IrCu2 (P-3m1) / optB88-vdW / theoretical band gap 0.00 eV